Calculated properties

A C_{O} center in o-HfO2 (Pca21, No. 29) (on the O site with 3 Hf neighbours at a mean 2.10 Å, net spin 0 μB at charge 0 and 1 μB at charge -1, in a metastable form at charge -1) was studied in r2SCAN meta-GGA, where its total mass-weighted distortion ΔQ (0/-1) equals 5.76 amu^½ Å and its largest atomic displacement between the 0 and -1 charge states equals 0.61 angstrom. Within RPBE on rescaled r²SCAN geometries, a He_{i} center in cubic ZrN (Fm-3m, No. 225) (under 1 bar of He, if no compound forms) (remark: not checked against measurements) is found to have a common logarithm of the equilibrium He-to-host atom ratio in solid solution at 100 °C of -63.8, a common logarithm of the equilibrium He-to-host atom ratio in solid solution at 400 °C of -38.3 and a common logarithm of the equilibrium He-to-host atom ratio in solid solution at 800 °C of -26.5. Within harmonic transition-state theory on RPBE//rev-vdW-DF2, the reaction Cu(P(CH3)3)(Cp)* → Cu(P(CH3)3)* + (Cp)* on Cu(111) (remark: no saddle, as the path falls straight to the products) is found to have a log10 of the site-normalized backward rate constant in s⁻¹ at unit coverages, 300 °C of 8.4 and a log10 γ at 300 °C, γ = reaction probability per gas-surface collision of -7.2. Interstitial H next to interstitial H in zinc-blende GaP (F-43m) (charge 0, atom: Ga with 4 P at 2.35 to 2.40 Å, 2.2 Å from the defect) was studied in HSE06 ΔSCF on r²SCAN geometries (remark: such values missed their lab check, which had only other elements; one k-point can split like atoms by about 0.3 eV), where its Ga 2p BE shift vs. pristine crystal equals 0.02 eV. Within rev-vdW-DF2, AlH(CH3) adsorbed on Al-terminated θ-CuAl2(001) precovered with 1.1 iPr-amd per nm² (1.83 nm² cell, iPr-amd: N,N'-diisopropylacetamidinate) (remark: this method missed its lab check on clean surfaces) is found to have a formation energy with respect to solid Al and gas-phase CH4 of 0.05 eV. A nearest-neighbor Zr_{Ga}–Be_{Ga} pair in β-Ga2O3 (charge +1, spin 1/2, on the Ga site with 4 O at a mean 1.84 Å and the Ga site with 6 O at a mean 2.00 Å, about C1 symmetry, nucleus: Ga with 6 O at 1.91 to 2.11 Å, 2.11 Å from the atom with the most spin) was studied in PBEsol on HSE06 geometries (remark: the isotropic part lacks core polarization), where its isotropic hyperfine parameter a(⁶⁹Ga) equals -49.6 MHz and its anisotropic part (A∥ − a_iso)/2 of the ⁶⁹Ga hyperfine interaction equals -0.91 MHz. gaseous SbClBr (name: bromochloroantimony) was studied in binary-encounter-Bethe (BEB) theory on G0W0 levels//ωB97X-D3(BJ) (remark: not checked against measurements), where its k_ion (Maxwellian electrons, k_BT = 2 eV) equals 5.5e-16 m³/s, its k_ion (Maxwellian electrons, k_BT = 3 eV) equals 4e-15 m³/s, its k_ion (Maxwellian electrons, k_BT = 5 eV) equals 2.3e-14 m³/s and its k_ion (Maxwellian electrons, k_BT = 10 eV) equals 1.1e-13 m³/s. Within DLPNO-CCSD(T)/CBS//B3LYP-D4 plus ωB97M-V/SMD solvation, the aqueous cleavage of the Hf-N bond of Hf(OH)3-NH2 (a cluster model of the oxidised surface of a nitride of Hf) by HF (3 further explicit waters, etchant at 1 mol/L, a path on which the metal first binds the new group) (remark: this method missed its lab check; includes the metal's uptake of water; the metal may hold too few waters) is found to have a ΔG of the reactant complex vs. separated reactants (25 °C) of -120.8 kJ mol⁻¹, an activation free energy from the separated reactants to the first transition state (Hf–F bond formation) at 25 °C of -77.9 kJ mol⁻¹, a relative Gibbs energy ΔG of the intermediate (bond uncleaved, incoming non-water group bound to the metal, 25 °C, separated reactants as zero) of -164.9 kJ mol⁻¹, a free energy of the second transition state (Hf–N bond breaking) relative to the isolated reactants at 25 °C of -110.4 kJ mol⁻¹ and a Gibbs free energy of the product complex relative to the separated reactants at 25 °C of -153.8 kJ mol⁻¹. An O atom (bonded to 1 Ga and 3 Zn; to 1 Ga and 2 Zn without the defect; 3.09 Å from the defect) at interstitial H (charge -1; as H on metal; nearest metals Zn at 1.7 Å, Ga at 1.8 Å, Zn at 3.1 Å, Zn at 3.2 Å and Ga at 3.2 Å) in a-Ga-Zn-O (cation ratio Ga:Zn = 1:1) was studied in r2SCAN meta-GGA (remark: not checked against measurements; a learned potential made the glass; usually not the lowest form at this charge; without the cell's charged background, about 0.2 eV higher per unit of positive charge; with the core hole its sign may differ), where its initial-state chemical shift of the O 1s binding energy from its mean in the defect-free film equals -0.44 eV and its initial-state O 1s core-level binding energy shift relative to the same atom in the defect-free structure equals -0.11 eV. Within ωB97X-D3(BJ), gaseous SbCl3(OMe2) (name: trichloro(dimethyl ether)antimony) is found to have a largest Cl–Sb–O bond angle of 172 deg. N2O on Ir(111) with 1.9 preadsorbed MeCp ligands per nm² (1.61 nm² cell) was studied in RPBE//rev-vdW-DF2 (remark: the same calculation in rev-vdW-DF2 missed its lab check on clean surfaces; the clean surface's cell may differ in width), where its change in E_ads with respect to the pristine surface (positive = less strongly bound) equals -0.14 eV. Within r²SCAN ΔSCF on r²SCAN+rVV10 geometries, a surface O atom (bonded to H and 3 Y; 0.2 Å above the adsorbate-free surface's top heavy atom) beside reacted MeOH (split into CH3O (on Y) and H (on O)) on clean bixbyite Y2O3(111) surface (coverage 0.52 per nm²) (remark: its lab check passed, but had no case like this; other products may be lower) is found to have an E_B(O 1s) (adsorbate-free surface E_vac = 0, calibrated to one experimental line) of 536.50 eV, a binding energy offset of the oxygen 1s photoemission peak from the substrate's own peak of 2.69 eV, an initial-state component of the O 1s binding energy shift with respect to the substrate line of 1.31 eV and a screening component of the substrate-referenced oxygen 1s binding-energy shift of 1.38 eV. antipolar orthorhombic (Pbca) HfO2 with C on 3.12% of the anion sites and compensating vacancies on 3.12% of the O sites (stress-free, Hf32C2O60 cell) was studied in r2SCAN meta-GGA (remark: not checked against measurements), where its relative energy with respect to the ferroelectric Pca2_1 phase equals -42.7 meV per formula unit. Within PBE0-D3(BJ)/SMD//B3LYP-D4, the wet-etch step in which aqueous HF2⁻ breaks the Sn-O bond of the SnO cluster model Sn(OH)-OSnOH (3 further explicit waters, etchant at 1 mol/L, a path on which the metal first binds the new group) (remark: this method missed its lab check; no saddle was found, so a constrained structure stands in for it; includes the metal's uptake of water; the metal may hold too few waters; forms with a further bridge, which can be much lower, were left out) is found to have a G(TS3, Sn-O breaking) − ΣG(isolated reactants) at 25 °C of -77.9 kJ mol⁻¹. Within transition-state theory on HSE06-D3(BJ)//r²SCAN+rVV10, the reaction Si3H8(g) + H* → Si2H5* + SiH4(g) (exchange with a surface group; the molecule's Si atom gives one of its own H atoms to the leaving group, and takes the surface's) at a surface Si atom on H-covered Si(111) (1.15 nm² cell) (remark: not checked against measurements) is found to have a log10 of the rate constant (s⁻¹) for reaction from the adsorbed state at 800 °C of 4.4 and a log10 of the rate constant (s⁻¹) for reaction from the adsorbed state at 1000 °C of 5.6. An ordered alloy formed by replacing 1 out of every 8 Ga atoms with Cd in GaAs (F-43m, No. 216) (neutral Ga7CdAs8 cell of symmetry F-43m, in shear on (111) along [11-2], other stresses relaxed) was studied in HSE06 on r²SCAN geometries (remark: on a coarse k-mesh that may miss the band edges), where its bandgap between the highest occupied and lowest unoccupied states at the maximum of the r2SCAN stress–strain curve (zero if the guest species contributes free carriers) equals 0.00 eV. the first intermediate in the aqueous cleavage of the Si-O bond of SiF3-OGa(OH)2(H2O) (a cluster model of a silicate of Ga) by F⁻ (3 further explicit waters, etchant at 1 mol/L, associative path; at this point: adduct) was studied in ωB97M-V/SMD//B3LYP-D4, where its Wiberg bond index of the Si–O bond to the leaving group equals 0.76, its q_IAO(central Si) equals 2.03 e and its IAO charge q(O) of the leaving atom equals -1.01 e. An O atom (bonded to 3 In and 1 Zn; 3.09 Å from the defect) at an O vacancy (charge +2; the missing O was bonded to 3 In; nearest metals In at 1.9 Å, In at 2.0 Å, In at 2.2 Å, In at 3.7 Å and In at 3.9 Å) in amorphous In-Zn oxide (In:Zn = 5:1) was studied in LAK on r²SCAN geometries (remark: such values missed their lab check; a learned potential made the glass), where its ¹⁷O quadrupolar coupling constant C_Q equals -1.47 MHz. Within r²SCAN-D4//ωB97X-D3(BJ), the gas-phase dissociative electron attachment e⁻ + MoO2H(iPr-amd) → Mo(O)H(iPr-amd) + O⁻ (iPr-amd: N,N'-diisopropylacetamidinato) (remark: not checked against measurements; a ground state's spin is unsure) is found to have a 0 K thermochemical threshold energy of 5.09 eV. interstitial O near the interface of Al2O3 on Ga-terminated GaAs(001) (8.1 Å into the GaAs from interface 2, the lower cation-terminated (001) face of GaAs against Al2O3, bonded to 1 As + 1 Ga at charge 0, bonded to 4 Ga at charge -2) was studied in TASK (remark: one site in one model; the same calculation in HSE06 missed its lab check), where its disproportionation energy U_eff for 2 D^q → D^(q+1) + D^(q−1), q = -1 equals -2.02 eV. Within HSE06 hybrid DFT, the nitrogen vacancy with an added hydrogen atom near the interface of Si3N4 deposited on the polar faces of GaN (1.4 Å into the GaN from interface 1, the Ga face, (0001), of GaN against Si3N4) (remark: one site in one model; the passivant doesn't stay bonded at the defect; the defect moves or rebonds away from this site; its depth differs with its charge) is found to have a spin-only total magnetic moment of the supercell, charge state -2 of 0.00 Bohr magnetons, a d_min of the H atom (bond to N, q = -2) of 1.022 angstrom and an IAO atomic charge of H for the defect in charge state -2 of 0.31 e. Within r2SCAN meta-GGA, a Bi_{B} center in monoclinic Al7BN8 (Cm, No. 8) (an ordered alloy) is found to have a shortest Bi–N separation, defect charge -2 of 2.32 angstrom and a Δr(Bi) from the lattice site, q = -2 of 0.30 angstrom. Within BEEF-vdW on rescaled rev-vdW-DF2 geometries, the ZrSi2(021) slab with one Hf atom substituted at the Zr site 4.6 Å below its Si-terminated surface (axes c < a < b) (remark: the same calculation in rev-vdW-DF2 missed its lab check on pure metals) is found to have a ΔE_sub (Hf from Hf(s), Zr to Zr(s)) of 0.26 eV. Within transition-state theory with Eckart tunneling on PW6B95-D3(BJ)//ωB97X-D3(BJ), the bimolecular gas-phase insertion step GeH2 + WO2Cl2 → WO2(GeH2Cl)Cl (remark: the same calculation in ωB97M-V missed its lab check on rates; in ωB97M-V at 300 °C it's limited by collisions, so only an upper bound; overstated, as the saddle lies below the reactants; may be far slower at low pressure) is found to have a log10 of the high-pressure-limit rate constant (cm³ molecule⁻¹ s⁻¹) at 100 °C of -9.5, a log10 of the high-pressure-limit rate constant (cm³ molecule⁻¹ s⁻¹) at 200 °C of -9.5, a log10 of the high-pressure-limit rate constant (cm³ molecule⁻¹ s⁻¹) at 300 °C of -9.4 and a log10 of the high-pressure-limit rate constant (cm³ molecule⁻¹ s⁻¹) at 400 °C of -9.4.